* PbSc3 [Pm-3m]: DFT-r2SCAN (remark: without LO-TO splitting) highest Γ-point phonon frequency 204 cm-1
* ZnCdMgO3 [P-3m1]: DFT-PBEsol (remark: without LO-TO splitting) highest Γ-point phonon frequency 587 cm-1
* Nb2TaHfGe2 [I4mm]: DFT-HSE06 (remark: without LO-TO splitting) highest Γ-point phonon frequency 320 cm-1
* BaCaZn2Pb2 [P-3m1]: HSEsol (remark: without LO-TO splitting) highest Γ-point phonon frequency 188 cm-1
* KGaO2 [P63/mmc], on the lattice of KScO2: r2SCAN+D3(BJ)-ATM (remark: without LO-TO splitting) highest Γ-point phonon frequency 533 cm-1
* Ag4SrSb2 [R-3m], +3% [11-20] uniaxial strain, lateral dimensions fixed: DFT-PBEsol (remark: without LO-TO splitting) highest Γ-point phonon frequency 143 cm-1
* BaOCl [C2/m]: MACE-MPA-0+D3(BJ) (machine-learned potential) (remark: without LO-TO splitting) highest Γ-point phonon frequency 802 cm-1
* MgTa3 [P4/mmm], same cell size and shape as Ta3In: PET-OMAD-S (machine-learned potential) (remark: without LO-TO splitting) highest Γ-point phonon frequency 279 cm-1
* NiPt [R-3m], under biaxial strain of -0.5% in the (11-20) plane: MEAM (force field) (remark: without LO-TO splitting) highest Γ-point phonon frequency 237 cm-1
* AlZnSm2 [P4/mmm], same cell size and shape as Sm2ZnIn: PET-OMat-S (machine-learned potential) (remark: without LO-TO splitting) highest Γ-point phonon frequency 197 cm-1
* SnSi4Ge2C [Pm], under biaxial strain of +1% in the (001) plane: DFT-HSE06 (remark: without LO-TO splitting) highest Γ-point phonon frequency 756 cm-1
* In4Ni3Cu [Im-3m]: DFT-r2SCAN (remark: without LO-TO splitting) highest Γ-point phonon frequency 198 cm-1
* PdPtBa4 [C2/m]: PET-OMat-S (machine-learned potential) (remark: without LO-TO splitting) highest Γ-point phonon frequency 101 cm-1
* SnTiSc2O7 [Cm]: DFT-r2SCAN (remark: without LO-TO splitting) highest Γ-point phonon frequency 942 cm-1
* Zn2BeMnO4 [I-42m], -2.4% [110] uniaxial strain, lateral dimensions fixed: PET-OMat-S (machine-learned potential) (remark: without LO-TO splitting) highest Γ-point phonon frequency 680 cm-1
* In3AuP2Se2 [P-4m2], same cell size and shape as AgIn3P2Se2: MACE-MPA-0 (machine-learned potential) (remark: without LO-TO splitting) highest Γ-point phonon frequency 304 cm-1
* AgMo [P21/m]: DFT-PBEsol (remark: without LO-TO splitting) highest Γ-point phonon frequency 229 cm-1
* La3Au3SbP2H3 [R3], on the lattice of La3Au3SbAs2H3: PET-OMAD-S (machine-learned potential) (remark: without LO-TO splitting) highest Γ-point phonon frequency 1278 cm-1
* TiLi4S4 [I-42m]: PBEsol+SOC (remark: without LO-TO splitting) highest Γ-point phonon frequency 497 cm-1
* Cu2MgSr [R-3m]: DFT-PBEsol (remark: without LO-TO splitting) highest Γ-point phonon frequency 305 cm-1
* Bi2Mg2NaCs [P4mm]: PET-OMat-S (machine-learned potential) (remark: without LO-TO splitting) highest Γ-point phonon frequency 234 cm-1
* Zr2Se [P63/mmc]: GFN1-xTB (tight binding) (remark: doubtful: it relaxed to a cell whose proportions differ from the given one's by over 8%; without LO-TO splitting) highest Γ-point phonon frequency 162 cm-1
* In2BiCsBr6 [R3]: DFT-r2SCAN (remark: without LO-TO splitting) highest Γ-point phonon frequency 147 cm-1
* Rb2CsKAg4S4 [C2/m], +2% biaxial strain in the (100) plane: DFT-r2SCAN (remark: without LO-TO splitting) highest Γ-point phonon frequency 248 cm-1
* AlGa3NSb3 [Pmm2]: DFT-HSE06 (remark: without LO-TO splitting) highest Γ-point phonon frequency 377 cm-1
* NbTiSe4 [P2/m], under biaxial strain of +2% in the (001) plane: r2SCAN+D3(BJ) (remark: without LO-TO splitting) highest Γ-point phonon frequency 303 cm-1
* AgH4MoNS4 [I-4]: HSE06+D3 (remark: without LO-TO splitting) highest Γ-point phonon frequency 3410 cm-1
* PbHgCu2S4 [I-42m], under biaxial strain of +2% in the (001) plane: DFT-PBEsol (remark: without LO-TO splitting) highest Γ-point phonon frequency 291 cm-1
* alpha-Ti3Au: DFT-HSE06 (remark: without LO-TO splitting) highest Γ-point phonon frequency 249 cm-1
* SrSb2SnO6 [R3], +4.5% uniaxial strain along [0001], other dimensions held: DFT-r2SCAN (remark: doubtful; without LO-TO splitting) highest Γ-point phonon frequency 697 cm-1
* SnCdSiO5 [C2/c]: DFT-r2SCAN (remark: without LO-TO splitting) highest Γ-point phonon frequency 958 cm-1
* Sn3SeS5 [R3]: r2SCAN+D3(BJ) (remark: without LO-TO splitting) highest Γ-point phonon frequency 336 cm-1